* Ti<sub>2</sub>CN [#156], hafnium atom occupying a titanium lattice site (site 6 of 6), 1 in 24: PBEsol+DMFT largest screened d-shell local moment in the paramagnetic phase 0.133 μB, maximum short-time (τ = 0) d-shell moment 1.502 μB
* Mg2Zn4SSe5 [P3m1], neutral Zn-on-Mg antisite (site 1 of 2), 48-atom cell, from the pure elements: r2SCAN+D3(BJ) defect formation enthalpy ΔH<sub>f</sub> 1.24 eV
* ZnAu<sub>2</sub>SiSe<sub>4</sub> [#31]: PET-OMat-S+D3(BJ) (machine-learned potential) Voigt–Reuss–Hill shear modulus 13.51 GPa, isotropic Young's modulus in the Voigt–Reuss–Hill (VRH) scheme 36.36 GPa, maximum phonon frequency at Γ (simulation cell) 420.1 cm-1, Poisson's ratio from the Hill-averaged bulk and shear moduli 0.346, isotropic aggregate V<sub>P</sub> 2.834 km/s, polycrystalline shear wave velocity 1.377 km/s
* barium oxide [#136]: DFT-PBEsol volume per atom 26.3 A^3/atom
* InSbCl<sub>6</sub> [#149], neutral chlorine vacancy, 24-atom cell: r2SCAN+D3(BJ) total magnetization of the cell 1 μB, highest spin moment of any atom 0.252 μB
* Ni<sub>2</sub>PtCo<sub>3</sub>(001) surface [#141], 10.5 Å film: DFT-PBEsol density of states within about 0.2 eV of the Fermi energy 1.285 states/eV per atom, highest spin moment of any atom 1.962 μB
* PdPtLa<sub>2</sub> [#166]: PET-MAD-S 1.6 (machine-learned potential) (remark: without LO-TO splitting) highest-frequency Γ mode without LO–TO splitting 142 cm-1
* CdRbGeAs<sub>2</sub>(110) surface [#2], 12.5 Å film: HISS theoretical min. direct gap 1.741 eV
* Ba2SeH2 [P-3m1], (10-11) surface, 6.9 Å film: SCAN+rVV10 theoretical bandgap energy 2.35 eV
* NiAg2Al5 [R3m], Au substituting for Ag (next to 6 Ag and 6 Al), 1 in 8: r2SCAN+SOC (remark: doubtful: it includes the strain energy of another functional's geometry) energy of substitution -0.54 eV
* CuPt-ordered Ga<sub>2</sub>PAs(11-20) surface [#160], 3.9 Å film: DFT-r2SCAN electron affinity 3.62 eV
* KAgSe [P4/nmm], (100) surface, 17.8 Å film: r2SCAN+D3(BJ)-ATM theoretical min. direct gap 0.837 eV
* FePdCl<sub>4</sub> [#82], chromium atom occupying an iron lattice site, 1 in 4: WC (remark: doubtful: the moment doesn't fit the electron count, so bands are partly filled on this k-mesh) theoretical energy separation between the highest filled and lowest empty states 0.000 eV
* OsHfAs(10-10) surface [#189], 5.6 Å film: DFT-HSE06 (remark: doubtful: it includes the strain energy of another functional's geometry) surface energy σ 2.18 J/m²
* AlGa<sub>3</sub>As<sub>3</sub>Sb(11-20) surface [#160], 4.1 Å film: DFT-PBEsol electron affinity 3.75 eV
* YTeBr [#59], lutetium atom occupying an yttrium lattice site, 1 in 8: M06-SX theoretical widest gap in the density of states around E<sub>F</sub> 2.144 eV, theoretical energy separation between the highest filled and lowest empty states 2.144 eV
* Ga<sub>4</sub>CuPt(101) surface [#123], 6.7 Å film: DFT-HSE06 (remark: doubtful) work function Φ 4.27 eV
* Al<sub>2</sub>B<sub>4</sub>N<sub>3</sub>P<sub>3</sub> [#21], neutral nitrogen vacancy (next to 2 B), 48-atom cell, from the pure elements: DFT (LDA) (remark: doubtful: it includes the strain energy of another functional's geometry) defect formation enthalpy ΔH<sub>f</sub> 4.28 eV
* SnBa<sub>2</sub>Te<sub>3</sub>(11-20) surface [#164], 9.5 Å film: DFT (LDA) electron affinity 2.45 eV
* Sn<sub>3</sub>Sc<sub>8</sub>GeSe<sub>4</sub> [#166]: DFT-PBEsol formation enthalpy -1.16 eV per atom
* BeCsBr<sub>3</sub> [#12], selenium atom occupying a bromine lattice site (5-fold site), 1 in 24: DFT-HSE06 energy of substitution 2.39 eV
* Ru5Rh, (100) film, about 12 Å thick ({10-11} on the underlying hexagonal axes), with Ag for the outermost Ru: DFT-PBEsol density of states within about 0.2 eV of the Fermi energy 1.065 states/eV per atom
* VCuMgO<sub>4</sub> [#63], zirconium atom occupying a vanadium lattice site, 1 in 4: DFT-r2SCAN cell parameter a 5.749 Å, unit-cell edge length b 8.690 Å, c-axis length 6.383 Å, mean dopant–neighbour distance over the 4 closest atoms 1.955 Å, lattice volume change on a per-atom basis 3.872 %
* In<sub>5</sub>Sr [#216], cadmium atom occupying an indium lattice site (6-fold site), 1 in 20: DFT-r2SCAN (remark: doubtful) density of states within about 0.4 eV of the Fermi energy 0.462 states/eV per atom
* RbHg2F5 [Immm], neutral Hg vacancy, 32-atom cell: r2SCAN+D3(BJ)-ATM total magnetization of the cell 2 μB, highest spin moment of any atom 0.319 μB
* MgNiF5 [C2/c], neutral O interstitial, 28-atom cell: CAM-B3LYP (remark: not the ground state) theoretical widest gap in the density of states around E<sub>F</sub> 6.005 eV, theoretical energy separation between the highest filled and lowest empty states 6.005 eV, total magnetization of the cell 4 μB, highest spin moment of any atom 0.906 μB
* Ga<sub>6</sub>Ag<sub>5</sub>Mg [#12], neutral gallium vacancy (site 2 of 2), 36-atom cell, from the pure elements: DFT (LDA) (remark: doubtful: it includes the strain energy of another functional's geometry) defect formation enthalpy ΔH<sub>f</sub> 0.58 eV
* LaCrFeP2 [I-4m2], W substituting for Cr, 1 in 5: DFT-HSE06 density of states within about 0.4 eV of the Fermi energy 0.325 states/eV per atom, DOS spin polarization near E<sub>F</sub> 4.52 %, total magnetization of the cell 18.92 μB, highest spin moment of any atom 2.271 μB
* AlGaSe<sub>3</sub>, neutral selenium vacancy (next to 2 Al and 1 Ga) in a sheet, 60-atom cell, from the pure elements: DFT-PBEsol defect formation enthalpy ΔH<sub>f</sub> 2.37 eV
* Cu<sub>4</sub>ScP<sub>2</sub> [#136]: DFT-PBEsol density of states within about 0.4 eV of the Fermi energy 0.264 states/eV per atom
* Y6In2C [Fm-3m]: MACE-MPA-0 (machine-learned potential) isotropic aggregate V<sub>P</sub> 4.285 km/s, polycrystalline shear wave velocity 2.636 km/s, θ<sub>D</sub> from elastic constants 291.7 K
* Zr3NbC2N2 [P-6m2], neutral C vacancy, 32-atom cell: DFT-PBEsol density of states within about 0.4 eV of the Fermi energy 0.312 states/eV per atom